{"formula": "Cu", "sg": "Fm-3m", "case": "Ni-P pair (Ni on Cu's site and P on Cu's site), 108-site supercell, 4.39 Å apart, on lattice sites 4.37 Å apart, sharing 2 host neighbours", "xc": "RPBE on rescaled r²SCAN geometries", "remark": "the same calculation in r2SCAN missed its lab check on indium's pairs in Cu and Ag; may not be converged with the k-mesh", "E_bind (> 0 attractive, < 0 repulsive) [eV]": 0.003}
{"formula": "the aqueous cleavage of the Zn-O bond of Zn(OH)(H2O)2-OSn(OH)3 (a cluster model of an oxide of In, Ga, Zn or Sn, such as IGZO or ITO) by oxalic acid", "case": "3 further explicit waters, etchant at 1 mol/L, a path on which the metal first binds the new group", "xc": "r²SCAN-D4/SMD//B3LYP-D4", "remark": "this method missed its lab check; includes the metal's uptake of water; the metal may hold too few waters; forms with a further bridge, which can be much lower, were left out", "Gibbs free energy change from the separated reactants to the product complex at 25 °C [kJ/mol]": -160.8}
{"formula": "CF2 on the rutile GeO2 (110) surface, bare", "case": "undissociated, 0.93 molecules/nm²", "xc": "HSE06-D3//r²SCAN+rVV10", "remark": "not checked against measurements; depends on the slab's thickness", "E_ads (negative for stable adsorption) [eV]": -2.11}
{"formula": "otherwise uncovered (10-10) surface of GaN", "case": "reaction GaCl2* + H* → GaCl* + HCl(g) (elimination from an adsorbed fragment; the group's Cl leaves with the other site's H) at two bonded surface atoms (Ga-H and N-GaCl2), surface cell area 1.32 nm²", "xc": "RPBE//r²SCAN+rVV10", "remark": "not checked against measurements; the surface rearranged as it relaxed", "ΔE_rxn (separated products) [eV]": 0.93}
{"formula": "Nb(CH3)3Cl2 adsorbed on Si-terminated NbSi2(10-12) precovered with 3.3 N(CH3)2 per nm²", "case": "1.53 nm² cell", "xc": "rev-vdW-DF2", "remark": "the layer rearranges into a higher form than its reference, and a lower one may exist; the search may have missed a lower arrangement of the layer", "r_max(Nb–C), adsorbate-internal bonds [angstrom]": 2.67, "C–H bond distance in the adsorbate [angstrom]": 1.15, "r_max(Nb–Cl), adsorbate-internal bonds [angstrom]": 2.54}
{"formula": "2H-WS2 (P63/mmc) containing 2.3×10²¹ cm⁻³ substitutional Se_S defects (6.25% of S sites)", "case": "ordered uncharged dopants in a bulk layered crystal, r2SCAN+rVV10-optimized lattice of the undoped material, spin-orbit effects ignored", "xc": "HSE06 on r²SCAN+rVV10 geometries", "remark": "not checked against measurements", "free carriers per dopant in the host bands": 0.00, "calculated undoped host band gap [eV]": 1.576, "calculated gap between occupied and unoccupied bands of the doped supercell at the sampled k-points [eV]": 1.528}
{"formula": "Al(N(CH3)2)2(acac) adsorbed on Al/Cu-terminated θ-CuAl2(101)", "case": "acac: acetylacetonate", "xc": "rev-vdW-DF2", "r_max(Al–N), adsorbate-internal bonds [angstrom]": 2.10, "r_max(C–N), adsorbate-internal bonds [angstrom]": 1.49}
{"formula": "amorphous gallium-zinc oxide (1:1 Ga:Zn)", "case": "O atom (bonded to 2 Ga and 1 Zn; 3.02 Å from the defect) (the lower in shift of 2 such) at an O vacancy holding two H (charge 0; as two H on metals; the missing O was bonded to 2 Ga and 1 Zn; nearest metals Ga at 1.8 Å, Ga at 2.1 Å, Zn at 2.1 Å, Ga at 3.5 Å and Zn at 3.7 Å)", "xc": "DFT (r2SCAN)", "remark": "not checked against measurements; a learned potential made the glass; with the core hole its sign may differ", "O 1s binding energy shift in the initial-state approximation, relative to the O mean in the pristine film [eV]": 0.17, "change in the atom's initial-state O 1s binding energy on introducing the defect [eV]": 0.09}
{"formula": "reaction RhCl(CO)* → RhCl* + CO* on Si-terminated MnP-type RhSi(011) (axes b < a < c) precovered with 3.8 Cl per nm²", "case": "1.58 nm² surface supercell", "xc": "RPBE//rev-vdW-DF2", "remark": "this method puts whole depositions too far uphill", "ΔE_rxn (species adsorbed separately) [eV]": 0.38}
{"formula": "alpha-quartz SiO2", "sg": "P3_221", "case": "complex of silicon-site phosphorus and silicon-site magnesium, total magnetic moment 1 μB for q = -2 and 0 μB for q = -3", "xc": "DFT (r2SCAN)", "remark": "one charge is never the lowest (negative U); the pair isn't bound at some charges; an unsure charge correction", "generalised configuration coordinate offset ΔQ between the -2 and -3 charge states [amu^½ Å]": 6.24, "largest atomic displacement between the -2 and -3 charge states [angstrom]": 1.10}
{"formula": "monoclinic ZrO2", "sg": "P21/c", "case": "Ti on Zr's site next to a vacancy of O, charge +1, spin 1/2, on the O site with 3 Zr at a mean 2.09 Å, about C1 symmetry", "xc": "PBEsol on HSE06 geometries", "spin population summed over all O atoms [electrons]": 0.15, "spin population summed over all Ti atoms [electrons]": 0.73, "spin population summed over all Zr atoms [electrons]": 0.12}
{"formula": "orthorhombic HfO2", "sg": "Pca2_1", "case": "complex of hafnium-site tantalum and hafnium-site aluminum, charge +1, spin 1/2, about C1 symmetry, nucleus: O with 3 Hf at 2.02 to 2.22 Å, 2.68 Å from the atom with the most spin", "xc": "DD-PBE0 on HSE06 geometries", "remark": "the electron may be partly the host's own", "isotropic hyperfine parameter a for ¹⁷O [MHz]": -10.3, "¹⁷O anisotropic HFCC A_aniso (A∥ = A_iso + 2A_aniso) [MHz]": -9.63, "¹⁷O quadrupole coupling constant [MHz]": 1.87, "spin density integrated over the atom's Voronoi cell [electrons]": 0.054}
{"formula": "hexagonal NbB2", "sg": "P6/mmm", "case": "diffusion of interstitial tungsten", "xc": "DFT (r2SCAN)", "magnetic moment of W in the lowest-energy state [μ_B]": 0, "ΔV_rel (ground state) [Å^3]": 27.9, "shortest W-B distance in the lowest-energy state [angstrom]": 2.03}
{"formula": "substitutional Sc on the Ga site at the 180° domain wall lying in the (11-20) plane of wurtzite GaN", "case": "armchair IDB, q = 0, 1 defect per 114 Å² of wall, rigid planar wall motion", "xc": "r²SCAN+rVV10", "remark": "not checked against measurements", "domain-wall step barrier through the defect, easier direction [eV]": 2.066, "activation energy of the single wall step that crosses the defect, taken in the harder direction [eV]": 2.067, "maximum cumulative energy rise as the domain wall passes the defect, easier direction [eV]": 2.392, "overall energy barrier for the domain wall to pass the defect, harder direction [eV]": 2.404, "activation energy for motion of an equal area of pristine domain wall [eV]": 2.263}
{"formula": "rutile (TiO2)", "case": "titanium-site copper, total magnetic moment 4 μB for q = +1 and 3 μB for q = 0", "xc": "hybrid DFT (HSE06)", "remark": "the same atoms are lower as another defect; depends on the cell's size; the host also self-traps holes; from an extrapolated curve; such barriers missed their lab check, and real ones can be far lower", "ΔEb for hole capture, q = 0 (classical, from potential energy curves along the configuration coordinate) [eV]": 0.14, "ΔEb for h⁺ capture (Marcus), initial charge state 0 [eV]": 0.12}
{"formula": "dimerized Si(100) (2×1) with a monolayer of Cl, one on each dimer atom", "case": "C atom (in C4H11O3P; bonded to 2 H and 2 C; C-C 1.53 Å) of reacted BuPO3H2 (bonded to the surface, from which Cl came loose), adsorbate coverage of 0.42 per nm²", "xc": "PBEsol ΔSCF on r²SCAN+rVV10 geometries", "remark": "its lab check passed, but had no case like this; other products may be lower", "C 1s binding energy (referenced to the vacuum level of the adsorbate-free surface, calibrated to one measured line) [eV]": 290.66}
{"formula": "the gas-phase dissociative electron attachment e⁻ + Fe(CO)4(NMe3) → Fe(CO)4⁻ + NMe3", "xc": "B2GP-PLYP-D3(BJ)//ωB97X-D3(BJ)", "remark": "not checked against measurements; the double hybrid and the other functionals disagree; spin-contaminated", "reaction threshold energy from thermochemistry at 0 K [eV]": 0.43}
{"formula": "N2 on clean β-Si3N4(0001)", "case": "undissociated, 0.67 molecules/nm²", "xc": "RPBE-D3//r²SCAN+rVV10", "remark": "not checked against measurements; the surface is metastable, as it has a lower form", "E_ads (negative for stable adsorption) [eV]": -0.42}
{"formula": "elementary step AlH3(ads) + CuCl(ads) → AlH3Cl(ads) + Cu(ads) on η2-CuAl(001) (Al/Cu termination, axes b < c < a)", "xc": "harmonic transition-state theory on optB88-vdW//rev-vdW-DF2", "remark": "the same calculation in rev-vdW-DF2 missed its lab check on barriers; a lower path, on which other bonds change too, may exist", "log10 k_fwd (s⁻¹ per site, unit coverages) at 200 °C": 3.6, "log10 k_fwd (s⁻¹ per site, unit coverages) at 300 °C": 5.1, "log10 k_fwd (s⁻¹ per site, unit coverages) at 400 °C": 6.2, "log10 of the reverse reaction rate per site in s⁻¹ at unit coverages and 300 °C": 5.9}
{"formula": "tetragonal IrO2", "sg": "P4_2/mnm", "case": "argon interstitial, Ar dissolved from Ar gas into its most stable position, adjacent to 6 O and 6 Ir", "xc": "DFT (r2SCAN)", "remark": "not checked against measurements", "energy of solution ΔE_sol (ZPE not included) [eV]": 9.21, "E_sol (with ZPE) [eV]": 9.27}
{"formula": "wurtzite AlN co-doped with Ga (12.5% of cation sites) and Lu (12.5% of cation sites)", "case": "σ = 0, Al36Ga6Lu6N48 SQS (one configuration), homogeneous P reversal, wurtzite → h-BN-like → inverted wurtzite", "xc": "DFT-PBEsol", "remark": "the same calculation in r2SCAN+rVV10 missed its lab check; real films switch at far lower fields", "intrinsic coercive field for forward switching, from the steepest slope of the energy path [MV/cm]": 24.5, "Ec,int from the path's maximum slope, backward direction [MV/cm]": 24.7}
{"formula": "encounter complex for gas-phase conversion of Ni(C2H5)Cl and Zn(C2H5)2 into Ni(C2H5)2 and Zn(C2H5)Cl by ligand exchange", "case": "multiplicity = 1", "xc": "r²SCAN-D4//ωB97X-D3(BJ)", "remark": "not checked against measurements", "enthalpy relative to the separated reactants at 298 K [kJ/mol]": -75.4}
{"formula": "single chlorine atom on an unsupported h-BN monolayer missing one nitrogen atom", "case": "relaxed defect has out-of-plane asymmetry, one face labeled upper, at the transition state for passing through it", "xc": "rev-vdW-DF2 on r²SCAN+rVV10 geometries", "net spin moment [μ_B]": 0.00, "largest antiparallel local magnetic moment (magnitude, within the PAW sphere) [μ_B]": 0.32, "magnitude of the largest atomic moment in its PAW sphere [μ_B]": 0.32}
{"formula": "gas-phase ion-pair formation e⁻ + VHEt3 → VEt3⁺ (rearranged) + H⁻ + e⁻", "xc": "B2GP-PLYP-D3(BJ)//ωB97X-D3(BJ)", "remark": "not checked against measurements; spin-contaminated", "reaction threshold energy from thermochemistry at 0 K [eV]": 7.86}
{"formula": "a shorted capacitor of wurtzite Al0.67Sc0.33N (0001) between Ru(0001) electrodes", "case": "8 cation planes thick, ordered alloy with zigzag chains of the rarer cation, hcp Ru strained to fit the film, abrupt single-domain model, with 1/3 N removed for each outermost cation at its top interface, polarized toward the top interface", "xc": "LDA on r²SCAN+rVV10 geometries", "remark": "the same calculation in HSE06 missed its lab check", "conduction-band offset from the electrode Fermi level (P away from the interface) [eV]": 1.05, "EC − EF at the interface that the polarisation points towards [eV]": 0.55, "p-type Schottky barrier with polarisation pointing away from the interface [eV]": 1.62, "φBp at the interface where P points from the film into the electrode [eV]": 2.11}
{"formula": "H2O2 on bare C-type (bixbyite) In2O3(111)", "case": "undissociated, 0.56 molecules/nm²", "xc": "r²SCAN+rVV10", "remark": "at best metastable, as a reacted form is lower in r2SCAN+rVV10", "E_ads (negative for stable adsorption) [eV]": -1.26}
{"formula": "gas-phase ion-pair formation e⁻ + CoCp(CO)(NMe3) → Co(CO)(NMe3)⁺ + Cp⁻ + e⁻", "xc": "r²SCAN-D4//ωB97X-D3(BJ)", "remark": "not checked against measurements; the double hybrid and the other functionals disagree; a ground state's spin is unsure", "reaction threshold energy from thermochemistry at 0 K [eV]": 7.04}
{"formula": "surface reaction H2O2* → OOH* + H* on the (111) face of iridium at an initial methylcyclopentadienyl (MeCp) coverage of 1.9 nm⁻²", "case": "1.61 nm² surface supercell", "xc": "optB88-vdW//rev-vdW-DF2", "remark": "the same calculation in rev-vdW-DF2 missed its lab check on clean surfaces' barriers; any barrier to entering the layer is left out", "energy of the activated complex relative to the reactant in the gas phase [eV]": -0.30}
{"formula": "the gas-phase ligand exchange Rh(EtCp)(cod) + AlH3 → RhH(cod) + AlH2(EtCp)", "case": "cod: 1,5-cyclooctadiene", "xc": "transition-state theory with Eckart tunneling on PW6B95-D3(BJ)//ωB97X-D3(BJ)", "remark": "not checked against measurements; in ωB97M-V at 300 °C it's limited by the products' separation, so only an upper bound; one step's saddle wasn't found in DFT", "decadic logarithm of the reaction rate constant in cm³ per molecule per second at 100 °C in the high-pressure limit": -22.5, "decadic logarithm of the reaction rate constant in cm³ per molecule per second at 200 °C in the high-pressure limit": -19.0, "decadic logarithm of the reaction rate constant in cm³ per molecule per second at 300 °C in the high-pressure limit": -16.8, "decadic logarithm of the reaction rate constant in cm³ per molecule per second at 400 °C in the high-pressure limit": -15.3}
{"formula": "single Co adatom on Ga-substituted Mo(110) (Ga in 1/4 of the top layer)", "xc": "transition-state theory on r²SCAN+rVV10", "remark": "not checked against measurements; the added element's arrangement is assumed; the prefactor is assumed, and may be tenfold off", "rate constant kex(25 °C) per path for exchange with a surface atom [s⁻¹]": 0.016, "rate constant kex(100 °C) per path for exchange with a surface atom [s⁻¹]": 11, "rate constant kex(250 °C) per path for exchange with a surface atom [s⁻¹]": 18000, "rate constant kex(400 °C) per path for exchange with a surface atom [s⁻¹]": 1.1e+06}
{"formula": "amorphous indium-gallium oxide (3:1 In:Ga)", "case": "O atom (bonded to 4 In; 3.82 Å from the defect) at interstitial H (charge -1; as a hydroxyl; nearest metals In at 2.6 Å, In at 2.6 Å, In at 3.0 Å, In at 3.0 Å and Ga at 3.2 Å)", "xc": "DFT (r2SCAN)", "remark": "not checked against measurements; a learned potential made the glass; it may ionize in a larger cell; metals trap two of the electrons, and in HSE06 such forms are almost never as stable as charge +1; includes a lasting rearrangement of the glass; without the cell's charged background, about 0.2 eV higher per unit of positive charge; with the core hole its sign may differ", "O 1s binding energy shift in the initial-state approximation, relative to the O mean in the pristine film [eV]": 0.17, "change in the atom's initial-state O 1s binding energy on introducing the defect [eV]": 0.01}
{"formula": "gaseous Ru(CO)(tBu-dad)", "case": "name: carbonyl(1,4-di-tert-butyl-1,4-diazabutadiene)ruthenium", "xc": "binary-encounter-Bethe (BEB) theory on Hartree-Fock orbitals with an ωB97M-V threshold", "remark": "not checked against measurements; a ground state's spin is unsure", "total cross section for ionization by electron impact at 50 eV [Å²]": 34.6, "total cross section for ionization by electron impact at 70 eV [Å²]": 37.0, "total cross section for ionization by electron impact at 100 eV [Å²]": 36.5, "total cross section for ionization by electron impact at 200 eV [Å²]": 29.4, "total cross section for ionization by electron impact at 500 eV [Å²]": 17.5, "total cross section for ionization by electron impact at 1000 eV [Å²]": 10.7}